When AsH3 adsorbed on hydroxylated anatase TiO2(001), with 4.7 terminal OH per nm² (coverage 0.78 per nm², intact) is calculated with r2SCAN+rVV10 (remark: the real surface's reconstruction is left out), the minimum non-bonding separation of adsorbate As from surface H is 2.40 Å and the largest change in As-H bond length on adsorption is -0.009 Å.